Relaxed structures from a DFT study of these cases:
- interstitial He in TaN (P-62m)
- a neutral N vacancy in TaN (P-62m)
- He trapped at a vacancy of N in TaN (P-62m)
- a neutral Ta vacancy in TaN (P-62m); the lowest of the inequivalent Ta sites
- He trapped at a vacancy of Ta in TaN (P-62m); the lowest of the inequivalent Ta sites
- He migration by the interstitial mechanism in TaN (P-62m)

They can include metastable forms, forms that only their symmetry keeps from distorting, and reference structures, such as a clean host or a free molecule. Many lattices were held, and may come from another functional. Learned potentials proposed many of the starting structures, and made any amorphous part.

A supercell (1 He, 48 N and 48 Ta atoms), relaxed in r2SCAN:
97
Lattice="5.2104 -9.0247 0 -5.2104 -9.0247 0 0 0 -11.6517" pbc="T T T"
N -1.018 -7.263 -11.626
N -3.586 -6.261 -11.649
N -0.596 -4.537 -11.649
Ta 0.032 -15.042 -10.196
Ta -0.01 -12.022 -10.196
Ta -2.624 -10.571 -10.196
Ta 2.602 -10.516 -10.196
Ta -2.603 -7.679 -10.196
Ta 2.649 -7.522 -10.196
Ta 0.137 -6.099 -10.196
He -2.076 -5.423 -10.199
Ta -0.019 -3.033 -10.196
N -1.018 -7.263 -8.766
N -0.993 -16.28 -8.736
Ta -2.583 -13.54 -8.733
N -0.537 -13.536 -8.737
N 1.557 -11.72 -8.72
N -1.032 -10.797 -8.733
N 4.178 -10.81 -8.736
N -3.177 -9.061 -8.719
Ta 0.007 -9.03 -8.741
N 2.055 -9.017 -8.734
N -3.586 -6.261 -8.744
N 1.622 -6.287 -8.72
N -0.596 -4.537 -8.744
N 1.569 -2.768 -8.737
Ta -0.003 -0.016 -8.734
Ta 2.562 -13.455 -8.59
Ta 0.013 -15.041 -7.282
Ta -0.009 -12.018 -7.271
Ta -2.614 -10.549 -7.278
Ta 2.601 -10.513 -7.272
Ta -2.601 -7.529 -7.284
Ta 2.627 -7.519 -7.278
Ta 0.007 -6.027 -7.285
Ta -0.006 -3.017 -7.283
N -1.009 -16.279 -5.826
Ta -2.596 -13.54 -5.825
N -0.552 -13.537 -5.828
Ta 2.6 -13.522 -5.818
N 1.571 -11.745 -5.811
N -1.032 -10.79 -5.823
N -3.167 -9.029 -5.829
Ta 0.004 -9.024 -5.825
N 2.05 -9.014 -5.822
N -1.02 -7.259 -5.831
N -3.619 -6.282 -5.826
N 1.589 -6.281 -5.83
N -0.562 -4.521 -5.826
N 1.577 -2.754 -5.826
N -1.023 -1.775 -5.829
Ta 0.004 -0.006 -5.825
Ta 0.008 -15.042 -4.37
Ta -0.007 -12.024 -4.37
Ta -2.613 -10.533 -4.37
Ta 2.604 -10.522 -4.37
Ta -2.602 -7.522 -4.37
Ta 2.613 -7.512 -4.37
Ta 0.003 -6.025 -4.37
Ta -0.005 -3.012 -4.37
N -1.009 -16.279 -2.915
Ta -2.596 -13.54 -2.916
N -0.552 -13.537 -2.914
Ta 2.6 -13.522 -2.923
N 1.571 -11.745 -2.93
N -1.032 -10.79 -2.918
N -3.167 -9.029 -2.912
Ta 0.004 -9.024 -2.916
N 2.05 -9.014 -2.919
N -1.02 -7.259 -2.91
N -3.618 -6.282 -2.915
N 1.589 -6.281 -2.911
N -0.562 -4.521 -2.915
N 1.577 -2.754 -2.915
N -1.023 -1.775 -2.913
Ta 0.004 -0.006 -2.916
Ta 0.013 -15.041 -1.459
Ta -0.009 -12.018 -1.47
Ta -2.614 -10.549 -1.463
Ta 2.601 -10.513 -1.469
Ta -2.601 -7.529 -1.457
Ta 2.627 -7.519 -1.463
Ta 0.007 -6.027 -1.456
Ta -0.006 -3.016 -1.458
Ta 2.562 -13.455 -0.15
N -0.993 -16.28 -0.005
Ta -2.584 -13.54 -0.008
N -0.538 -13.536 -0.004
N 1.557 -11.719 -0.021
N -1.032 -10.797 -0.008
N 4.178 -10.81 -0.005
N -3.177 -9.061 -0.022
Ta 0.007 -9.03 0
N 2.055 -9.017 -0.007
N 1.622 -6.287 -0.021
N 1.569 -2.768 -0.004
Ta -0.003 -0.016 -0.007

A supercell (1 He, 48 N and 48 Ta atoms), relaxed in r2SCAN:
97
Lattice="5.2104 -9.0247 0 -5.2104 -9.0247 0 0 0 -11.6517" pbc="T T T"
Ta 2.541 -13.413 -11.649
Ta -0.01 -15.043 -10.196
Ta -0.017 -12.019 -10.189
Ta -2.617 -10.537 -10.192
Ta 2.603 -10.516 -10.189
Ta -2.612 -7.552 -10.185
Ta 2.611 -7.509 -10.192
Ta 0.032 -6.036 -10.185
Ta 0 -2.995 -10.196
Ta -2.6 -13.534 -8.736
N -0.557 -13.536 -8.735
Ta 2.605 -13.529 -8.745
N 1.575 -11.758 -8.734
N -1.032 -10.793 -8.732
N 4.186 -10.792 -8.735
Ta -5.209 -9.024 -8.736
N -3.168 -9.029 -8.732
Ta 0.01 -9.033 -8.732
N 2.054 -9.018 -8.732
N -1.016 -7.272 -8.74
N 4.189 -7.255 -8.734
N -3.624 -6.281 -8.747
N 1.588 -6.277 -8.732
N -0.559 -4.517 -8.747
N 1.578 -2.747 -8.735
Ta 0.002 -15.046 -7.283
Ta -0.003 -12.028 -7.281
Ta -2.61 -10.537 -7.279
Ta 2.604 -10.532 -7.281
Ta -2.604 -7.517 -7.283
Ta 2.607 -7.515 -7.279
Ta -0.003 -6.024 -7.283
Ta -0.004 -3.008 -7.283
Ta -2.599 -13.537 -5.826
N -0.556 -13.538 -5.826
N 1.581 -11.77 -5.826
N -1.025 -10.794 -5.826
N 4.187 -10.794 -5.826
Ta -5.206 -9.026 -5.826
N -3.164 -9.025 -5.827
Ta 0.007 -9.029 -5.827
N 2.051 -9.025 -5.826
N -1.021 -7.262 -5.827
N 4.19 -7.257 -5.827
N -3.626 -6.28 -5.827
N 1.582 -6.279 -5.827
Ta -2.6 -4.513 -5.826
N -0.559 -4.516 -5.827
N 1.579 -2.748 -5.826
Ta 0.003 -15.046 -4.37
Ta -0.003 -12.028 -4.372
Ta -2.61 -10.537 -4.374
Ta 2.604 -10.533 -4.372
Ta -2.604 -7.517 -4.37
Ta 2.608 -7.515 -4.374
Ta -0.003 -6.025 -4.37
Ta -0.004 -3.008 -4.37
Ta -2.599 -13.535 -2.917
N -0.556 -13.536 -2.918
Ta 2.606 -13.53 -2.907
N 1.575 -11.759 -2.918
N -1.032 -10.794 -2.921
N 4.186 -10.792 -2.918
Ta -5.209 -9.024 -2.917
N -3.168 -9.03 -2.922
Ta 0.01 -9.034 -2.921
N 2.054 -9.018 -2.921
N -1.015 -7.273 -2.914
N 4.19 -7.255 -2.918
N -3.624 -6.282 -2.906
N 1.588 -6.277 -2.922
N -0.558 -4.518 -2.906
N 1.578 -2.747 -2.918
Ta -0.01 -15.043 -1.457
Ta -0.017 -12.019 -1.463
Ta -2.617 -10.537 -1.461
Ta 2.603 -10.516 -1.464
Ta -2.612 -7.555 -1.47
Ta 2.612 -7.509 -1.461
Ta 0.033 -6.037 -1.469
Ta 0 -2.995 -1.457
N 1.523 -15.296 0
Ta -2.601 -13.528 0
N -0.562 -13.528 0
N 1.527 -11.677 0
N -1.046 -10.807 0
N 4.181 -10.783 0
Ta 0.04 -9.085 0
N -3.173 -9.032 -0.001
N 2.072 -9.013 0
Ta 5.208 -9.019 0
N -0.955 -7.379 -0.001
N 4.183 -7.252 0
N 1.593 -6.274 -0.001
He -1.821 -5.868 -0.015
N -0.536 -4.456 0
N 1.579 -2.739 0

A supercell (1 He, 47 N and 48 Ta atoms), relaxed in r2SCAN:
96
Lattice="5.2104 -9.0247 0 -5.2104 -9.0247 0 0 0 -11.6517" pbc="T T T"
He 1.191 -3.783 -11.649
Ta 0.021 -15.067 -10.191
Ta 0.014 -12.026 -10.187
Ta -2.6 -10.551 -10.206
Ta 2.586 -10.505 -10.195
Ta -2.6 -7.528 -10.195
Ta 2.612 -7.506 -10.198
Ta -0.009 -6.01 -10.196
Ta -0.073 -2.956 -10.163
Ta -2.6 -13.508 -8.764
N -0.552 -13.537 -8.737
N 1.587 -11.763 -8.733
N -1.018 -10.8 -8.728
N 4.166 -10.783 -8.722
Ta -5.198 -9.025 -8.736
N -3.16 -9.021 -8.731
Ta -0.003 -9.029 -8.737
N 2.039 -9.009 -8.735
N -1.022 -7.258 -8.74
N 4.191 -7.261 -8.738
N -3.623 -6.285 -8.731
N 1.583 -6.258 -8.749
Ta -2.603 -4.513 -8.732
N -0.569 -4.516 -8.721
N 1.559 -2.725 -8.721
Ta -0.002 -15.045 -7.282
Ta -0.003 -12.03 -7.28
Ta -2.609 -10.532 -7.281
Ta 2.595 -10.524 -7.277
Ta -2.607 -7.517 -7.28
Ta 2.601 -7.504 -7.284
Ta -0.001 -6.019 -7.282
Ta -0.006 -3.002 -7.273
Ta 0.001 -18.044 -5.826
N 1.579 -15.305 -5.826
Ta -2.601 -13.528 -5.826
N -0.562 -13.538 -5.826
Ta 2.602 -13.535 -5.826
N 1.579 -11.766 -5.826
N -1.025 -10.791 -5.826
N 4.179 -10.786 -5.826
N -3.167 -9.023 -5.826
Ta 0.002 -9.021 -5.826
N 2.042 -9.013 -5.826
N -1.023 -7.257 -5.826
N 4.183 -7.254 -5.826
N 1.584 -6.268 -5.826
N -0.566 -4.513 -5.826
N 1.577 -2.739 -5.826
Ta -0.002 -15.045 -4.369
Ta -0.003 -12.031 -4.371
Ta -2.609 -10.532 -4.37
Ta 2.595 -10.524 -4.374
Ta -2.607 -7.517 -4.372
Ta 2.601 -7.504 -4.367
Ta -0.001 -6.019 -4.37
Ta -0.006 -3.002 -4.379
Ta -2.599 -13.508 -2.888
N -0.552 -13.537 -2.915
N 1.587 -11.763 -2.919
N -1.018 -10.8 -2.924
N 4.166 -10.783 -2.93
Ta -5.198 -9.025 -2.916
N -3.16 -9.021 -2.921
Ta -0.003 -9.029 -2.915
N 2.039 -9.009 -2.917
N -1.022 -7.258 -2.911
N 4.191 -7.261 -2.913
N -3.623 -6.285 -2.921
N 1.584 -6.258 -2.903
Ta -2.603 -4.513 -2.919
N -0.569 -4.516 -2.93
N 1.559 -2.725 -2.931
Ta 0.021 -15.067 -1.46
Ta 0.014 -12.026 -1.465
Ta 2.586 -10.505 -1.456
Ta -2.6 -7.528 -1.456
Ta 2.612 -7.506 -1.453
Ta -0.009 -6.01 -1.455
Ta -0.072 -2.956 -1.488
Ta -2.6 -10.552 -1.445
N -0.999 -16.306 0
Ta -2.433 -13.6 0
N -0.451 -13.554 0
Ta 2.587 -13.54 0
N 1.586 -11.757 0
N -1.018 -10.808 0
N 4.152 -10.791 0
Ta -5.173 -9.074 0
N -3.126 -9.048 0
Ta 0 -9.03 0
N 2.038 -9.012 0
N -1.015 -7.256 0
N -3.612 -6.305 0
N 1.596 -6.263 0
N -0.613 -4.496 0

A supercell (1 He, 48 N and 47 Ta atoms), relaxed in r2SCAN:
96
Lattice="5.2104 -9.0247 0 -5.2104 -9.0247 0 0 0 -11.6517" pbc="T T T"
Ta 0.001 -9.024 -11.65
Ta -2.616 -13.513 -11.644
N -0.564 -13.536 -11.641
N -3.564 -11.737 -11.59
N 4.135 -10.755 -11.587
Ta 5.192 -9.045 -11.634
N 4.189 -7.256 -11.643
N -3.625 -6.285 -11.644
N -0.566 -4.577 -11.587
Ta -2.579 -4.521 -11.637
Ta 0 -3.008 -10.283
Ta 0.002 -15.04 -10.193
Ta 0.013 -12.036 -10.197
Ta -2.586 -10.532 -10.19
Ta 2.594 -10.515 -10.19
Ta -2.613 -7.529 -10.197
Ta 2.603 -7.509 -10.197
Ta -0.01 -6.034 -10.191
Ta -2.603 -13.532 -8.735
N -0.561 -13.537 -8.739
N 1.588 -11.774 -8.732
N -1.009 -10.798 -8.732
N -3.171 -9.027 -8.73
Ta 0.004 -9.025 -8.736
N 2.042 -9.013 -8.731
N -1.031 -7.265 -8.732
N 4.188 -7.255 -8.738
N -3.628 -6.284 -8.738
N 1.585 -6.276 -8.732
Ta -2.598 -4.516 -8.735
N -0.562 -4.51 -8.744
N 1.581 -2.746 -8.744
N -1.019 -1.769 -8.743
Ta 0 -0.003 -8.738
Ta -0.002 -15.044 -7.282
Ta 0.005 -12.035 -7.282
Ta -2.606 -10.54 -7.282
Ta 2.61 -10.532 -7.282
Ta -2.613 -7.521 -7.282
Ta 2.604 -7.51 -7.282
Ta -0.008 -6.016 -7.282
Ta -0.001 -3.006 -7.282
Ta -2.603 -13.532 -5.828
N -0.561 -13.537 -5.825
N 1.588 -11.775 -5.832
N -1.009 -10.798 -5.831
N -3.171 -9.027 -5.833
Ta 0.004 -9.025 -5.828
N 2.042 -9.013 -5.832
N -1.031 -7.265 -5.831
N 4.188 -7.255 -5.825
N -3.628 -6.284 -5.825
N 1.585 -6.276 -5.832
Ta -2.598 -4.517 -5.828
N -0.562 -4.51 -5.819
N 1.581 -2.746 -5.819
N -1.019 -1.769 -5.821
Ta 0 -0.003 -5.825
Ta 0.002 -15.04 -4.37
Ta 0.013 -12.036 -4.367
Ta -2.586 -10.532 -4.373
Ta 2.594 -10.515 -4.373
Ta -2.613 -7.529 -4.366
Ta 2.603 -7.509 -4.366
Ta -0.01 -6.034 -4.372
Ta 0 -3.008 -4.281
N -3.564 -11.737 -2.974
N 4.135 -10.755 -2.976
N -0.565 -4.577 -2.977
Ta -2.616 -13.513 -2.919
N -0.564 -13.536 -2.922
N 1.611 -11.77 -2.902
N -1.005 -10.795 -2.911
N -3.181 -9.047 -2.901
Ta 0.001 -9.024 -2.913
N 2.037 -9.012 -2.911
Ta 5.192 -9.045 -2.93
N -1.029 -7.267 -2.908
N 4.189 -7.256 -2.92
N -3.625 -6.285 -2.92
N 1.573 -6.264 -2.901
Ta -2.579 -4.521 -2.926
Ta -0.002 -15.037 -1.456
Ta 0.016 -12.042 -1.456
Ta -2.624 -10.593 -1.456
Ta 2.673 -10.52 -1.456
Ta -2.615 -7.531 -1.456
Ta 2.606 -7.509 -1.456
Ta -0.035 -5.952 -1.456
He 0.001 -3.006 -1.456
N 1.611 -11.77 -0.009
N -1.005 -10.795 -0.001
N -3.181 -9.047 -0.011
N 2.037 -9.012 0
N -1.029 -7.267 -0.004
N 1.573 -6.264 -0.01
